DFT results

glassy Sc-doped Al2O3 (17 cation % Sc) by r2SCAN with HSE06's shift (remark: a learned potential made the glass) → computed Tauc gap 5.97 eV, refractive index at 633 nm 1.750